Q: What does r2SCAN+rVV10 give for La4GeSbTe2 (#10)?
A: The quadrupole coupling size (Sb) is 27.1 MHz and the highest NQR line (Sb) is 7.66 MHz.

Q: What does r²SCAN give for TaCrGe (Pnma)?
A: The quadrupole coupling size (Cr) is 8.61 MHz, the highest NQR line (Cr) is 4.34 MHz, the field gradient Vzz (Ge) is -1.75 ×10²¹ V/m², the field gradient's asymmetry (Ge) is 0.73, the quadrupole coupling size (Ge) is 8.28 MHz and the highest NQR line (Ge) is 1.32 MHz.

Q: What does r²SCAN give for intermetallic Mg5PdIn2Ga2 (#127)?
A: The quadrupole coupling size (In) is 123 MHz, the highest NQR line (In) is 20.3 MHz, the field gradient Vzz (Ga) is 3.88 ×10²¹ V/m², the field gradient's asymmetry (Ga) is 0.52, the quadrupole coupling size (Ga) is 16.0 MHz and the highest NQR line (Ga) is 8.37 MHz.

Q: What does r²SCAN give for CaScGa3 (Cmcm)?
A: The quadrupole coupling size (Sc) is 8.94 MHz and the highest NQR line (Sc) is 1.91 MHz.